Simulation summary

crystal & symmetry & theory & resistivity × MFP, worst axis [×10⁻¹⁶ Ω m²] \\
\hline
NiRh$_{2}$Cu$_{6}$ & P$\bar{1}$, No. 2 & DFT-r2SCAN & 22.6 \\